DFT results

When the reaction Al(CH3)(Cp)* → Al(CH3)* + (Cp)* on Al/Rh-terminated RhAl(110) is calculated with harmonic transition-state theory on optB88-vdW//rev-vdW-DF2 (remark: the same calculation in rev-vdW-DF2 missed its lab check on barriers), the base-10 logarithm of the forward reaction rate constant in s⁻¹ at 200 °C is 11.0, the base-10 logarithm of the forward reaction rate constant in s⁻¹ at 300 °C is 11.5, the base-10 logarithm of the forward reaction rate constant in s⁻¹ at 400 °C is 11.8 and the log10(k$_{rev}$/s⁻¹) at 300 °C, per site at unit coverages is 9.4. We ran harmonic transition-state theory on RPBE//rev-vdW-DF2 on the dissociation of cyclo[C(CCH)CCHCHCHCH]* into cyclo[CCCHCHCHCH]* and CHC* on Ru(10$\bar{1}$5) and found that its base-10 logarithm of the forward reaction rate constant in s⁻¹ at 200 °C is -0.3, its base-10 logarithm of the forward reaction rate constant in s⁻¹ at 300 °C is 2.1, its base-10 logarithm of the forward reaction rate constant in s⁻¹ at 400 °C is 3.8 and its log10(k$_{rev}$/s⁻¹) at 300 °C, per site at unit coverages is -0.7. When SiBrCl$_{2}$_ads → SiCl$_{2}$_ads + Br_ads on silicon-terminated tetragonal MoSi$_{2}$(112) is calculated with harmonic transition-state theory on rev-vdW-DF2 (remark: this method missed its lab check on barriers), the base-10 logarithm of the forward reaction rate constant in s⁻¹ at 200 °C is 10.8, the base-10 logarithm of the forward reaction rate constant in s⁻¹ at 300 °C is 11.1, the base-10 logarithm of the forward reaction rate constant in s⁻¹ at 400 °C is 11.3 and the log10(k$_{rev}$/s⁻¹) at 300 °C, per site at unit coverages is 7.6. We ran harmonic transition-state theory on r²SCAN+rVV10//rev-vdW-DF2 on the reaction Mo(EtCp)2* + O* → Mo(EtCp)* + cyclo[C(CH2CH3)(O)CHCHCHCH]* on Mo(110) (remark: the same calculation in rev-vdW-DF2 missed its lab check on barriers; the saddle is only one stage's, and another may be higher; a lower path, on which other bonds change too, may exist; DFT didn't follow the whole path) and found that its log10(k$_{f}$/s⁻¹) at 200 °C, per site at unit coverages is -20.8, its log10(k$_{f}$/s⁻¹) at 300 °C, per site at unit coverages is -15.0, its log10(k$_{f}$/s⁻¹) at 400 °C, per site at unit coverages is -10.9 and its log10(k$_{rev}$/s⁻¹) at 300 °C, per site at unit coverages is 0.0. When loss of one H atom from adsorbed AlH(CH$_{3}$) to the surface, forming Al(CH$_{3}$)* and H*, on Al-terminated Al$_{3}$Ta(110) is calculated with harmonic transition-state theory on rev-vdW-DF2 (remark: this method missed its lab check on barriers), the base-10 logarithm of the forward reaction rate constant in s⁻¹ at 200 °C is 6.9, the base-10 logarithm of the forward reaction rate constant in s⁻¹ at 300 °C is 8.1 and the base-10 logarithm of the forward reaction rate constant in s⁻¹ at 400 °C is 9.0. We ran harmonic transition-state theory on rev-vdW-DF2 on N$_{2}$* → 2 N* on Al/Co-terminated CoAl(110) (remark: this method missed its lab check on barriers) and found that its base-10 logarithm of the forward reaction rate constant in s⁻¹ at 200 °C is -9.8, its base-10 logarithm of the forward reaction rate constant in s⁻¹ at 300 °C is -6.0, its base-10 logarithm of the forward reaction rate constant in s⁻¹ at 400 °C is -3.3, its log10(k$_{rev}$/s⁻¹) at 300 °C, per site at unit coverages is -10.7 and its base-10 logarithm of the reactive sticking coefficient at 300 °C is -13.8. When SiBrCl$_{3}$_ads → SiBrCl$_{2}$_ads + Cl_ads on silicon-terminated TiSi$_{2}$(111) with the C54 structure is calculated with harmonic transition-state theory on rev-vdW-DF2 (remark: this method missed its lab check on barriers), the base-10 logarithm of the forward reaction rate constant in s⁻¹ at 200 °C is 6.5, the base-10 logarithm of the forward reaction rate constant in s⁻¹ at 300 °C is 7.6, the base-10 logarithm of the forward reaction rate constant in s⁻¹ at 400 °C is 8.3, the log10(k$_{rev}$/s⁻¹) at 300 °C, per site at unit coverages is 0.3 and the base-10 logarithm of the reactive sticking coefficient at 300 °C is -5.7. We ran harmonic transition-state theory on rev-vdW-DF2 on the reaction Zr(Cp)* + H* → Zr* + CpH* on Si-terminated ZrSi2(021) (axes c < a < b) (remark: this method missed its lab check on barriers; only an estimate, as no saddle converged) and found that its log10(k$_{f}$/s⁻¹) at 200 °C, per site at unit coverages is -25.1, its log10(k$_{f}$/s⁻¹) at 300 °C, per site at unit coverages is -18.4, its log10(k$_{f}$/s⁻¹) at 400 °C, per site at unit coverages is -13.8 and its log10(k$_{rev}$/s⁻¹) at 300 °C, per site at unit coverages is 0.2. We ran harmonic transition-state theory on RPBE//rev-vdW-DF2 on the surface reaction SiH$_{2}$_ads → SiH_ads + H_ads on NiSi(111), Ni/Si termination (remark: the saddle has no imaginary mode on a rigid slab; the surface itself rearranges) and found that its base-10 logarithm of the forward reaction rate constant in s⁻¹ at 200 °C is 9.1, its base-10 logarithm of the forward reaction rate constant in s⁻¹ at 300 °C is 9.6, its base-10 logarithm of the forward reaction rate constant in s⁻¹ at 400 °C is 10.1 and its log10(k$_{rev}$/s⁻¹) at 300 °C, per site at unit coverages is 2.2. When loss of one H atom from adsorbed SiH$_{3}$F to the surface, forming SiH$_{2}$F* and H*, on Si-terminated TaSi$_{2}$(10$\bar{1}$2) is calculated with harmonic transition-state theory on rev-vdW-DF2 (remark: this method missed its lab check on barriers), the base-10 logarithm of the forward reaction rate constant in s⁻¹ at 200 °C is 12.9, the base-10 logarithm of the forward reaction rate constant in s⁻¹ at 300 °C is 13.0, the base-10 logarithm of the forward reaction rate constant in s⁻¹ at 400 °C is 13.0, the log10(k$_{rev}$/s⁻¹) at 300 °C, per site at unit coverages is 10.5 and the base-10 logarithm of the reactive sticking coefficient at 300 °C is 0.0. We ran harmonic transition-state theory on optB88-vdW//rev-vdW-DF2 on CH$_{3}$CHCH$_{2}$(ads) → CH$_{2}$CHCH$_{2}$(ads) + H(ads) on Ni-terminated δ-Ni$_{2}$Si(100) (axes b < a < c) (remark: the same calculation in rev-vdW-DF2 missed its lab check on barriers) and found that its base-10 logarithm of the forward reaction rate constant in s⁻¹ at 200 °C is 5.6, its base-10 logarithm of the forward reaction rate constant in s⁻¹ at 300 °C is 6.8, its base-10 logarithm of the forward reaction rate constant in s⁻¹ at 400 °C is 7.6, its log10(k$_{rev}$/s⁻¹) at 300 °C, per site at unit coverages is 8.6 and its base-10 logarithm of the reactive sticking coefficient at 300 °C is 0.0. When the reaction CH2C* → CH2* + C* on Si-terminated TiSi(210) (axes b < c < a) is calculated with harmonic transition-state theory on r²SCAN+rVV10//rev-vdW-DF2 (remark: the same calculation in rev-vdW-DF2 missed its lab check on barriers), the base-10 logarithm of the forward reaction rate constant in s⁻¹ at 200 °C is -6.9, the base-10 logarithm of the forward reaction rate constant in s⁻¹ at 300 °C is -3.5 and the base-10 logarithm of the forward reaction rate constant in s⁻¹ at 400 °C is -1.0. When Cu(111): cyclo[CH$_{2}$CHCHCHCHCHCHCH]* → cyclo[CHCHCHCHCHCHCHCH]* + H* is calculated with harmonic transition-state theory on rev-vdW-DF2 (remark: this method missed its lab check on barriers), the base-10 logarithm of the forward reaction rate constant in s⁻¹ at 200 °C is 6.2, the base-10 logarithm of the forward reaction rate constant in s⁻¹ at 300 °C is 7.5, the base-10 logarithm of the forward reaction rate constant in s⁻¹ at 400 °C is 8.5 and the log10(k$_{rev}$/s⁻¹) at 300 °C, per site at unit coverages is 5.3. When the surface reaction CH$_{3}$C(CH)OH_ads → CH$_{3}$C(C)OH_ads + H_ads on single-crystal Ir(211) is calculated with harmonic transition-state theory on rev-vdW-DF2 (remark: this method missed its lab check on barriers), the base-10 logarithm of the forward reaction rate constant in s⁻¹ at 200 °C is 6.2, the base-10 logarithm of the forward reaction rate constant in s⁻¹ at 300 °C is 7.3, the base-10 logarithm of the forward reaction rate constant in s⁻¹ at 400 °C is 8.2 and the log10(k$_{rev}$/s⁻¹) at 300 °C, per site at unit coverages is 3.8. We ran harmonic transition-state theory on RPBE//rev-vdW-DF2 on the reaction AlHI* → AlH* + I* on Al/Sc-terminated Al3Sc(111) and found that its base-10 logarithm of the forward reaction rate constant in s⁻¹ at 200 °C is 10.8, its base-10 logarithm of the forward reaction rate constant in s⁻¹ at 300 °C is 11.2, its base-10 logarithm of the forward reaction rate constant in s⁻¹ at 400 °C is 11.5 and its log10(k$_{rev}$/s⁻¹) at 300 °C, per site at unit coverages is 11.0. We ran harmonic transition-state theory on r²SCAN+rVV10//rev-vdW-DF2 on the elementary reaction Ta(NH)F$_{4}$* + H* → Ta(NH)F$_{3}$* + HF* on ε-TaN(10$\bar{1}$1) with N termination (remark: the same calculation in rev-vdW-DF2 missed its lab check on barriers; only an estimate, as no saddle converged; a reactant or product has no intact minimum) and found that its log10(k$_{f}$/s⁻¹) at 200 °C, per site at unit coverages is -15.3, its log10(k$_{f}$/s⁻¹) at 300 °C, per site at unit coverages is -10.2 and its log10(k$_{f}$/s⁻¹) at 400 °C, per site at unit coverages is -6.5.